{"formula": "α-BiI", "sg": "C2/m", "case": "started as C2/m (form 2)", "xc": "AM05", "remark": "doubtful: it includes the strain energy of another functional's geometry", "energy relative to the C2/m (form 1) structure [meV/atom]": 1.73}
{"formula": "AuSe (gold monoselenide)", "sg": "P63mc", "xc": "PBE", "remark": "doubtful: it includes the strain energy of another functional's geometry", "energy relative to the C2/m (form 1) structure [meV/atom]": 185.4}